According to r²SCAN, trigonal BaSbAsO₆ (P312, No. 149) has a mean electron effective mass of 0.45 m_e.
According to GFN1-xTB (tight binding), brookite TiO2 (Pbca) (+3.6% shear strain between [001] and [100]) (remark: doubtful) has a mean electron effective mass of 2.86 m_e. In the lab, unstrained TiO2 (anatase, I41/amd) shows an electron mass of 1 m_e (smallest effective mass, slightly oxygen-deficient).
According to r²SCAN, cubic KBaSb (potassium barium antimonide) (F4̄3m, No. 216) (remark: doubtful) has a mean electron effective mass of 0.25 m_e.
According to r2SCAN+D3(BJ), CaTiBr5 (C2/c) (remark: doubtful) has a mean electron effective mass of 2.47 m_e.
According to GGA-PBEsol, triclinic ordered Na₀.₂₅Li₀.₇₅O (P1̄, No. 2) (P1̄-ordered, unlike-pair fraction 56%) has a mean electron effective mass of 1.08 m_e.
According to GGA-PBEsol, Mg3MnO4 (Cmmm) has a mean electron effective mass of 0.33 m_e.
At the r²SCAN level, monoclinic Cd₅Mg₂STe₆ (Cm, No. 8) (-1% strain applied along the [010] axis) shows a mean electron effective mass of 0.14 m_e.
At the HSE level, tetragonal Pb₄MgSSe₄ (I4/m, No. 87) (at a pressure of 3 GPa) shows a mean electron effective mass of 0.20 m_e.